According to hybrid DFT (HSE06), a sheet of Ge2TeSe (remark: doubtful: it includes the strain energy of another functional's geometry) has a ΔE_mix vs. isostructural 2D GeSe and 2D GeTe of 4.330 meV per atom.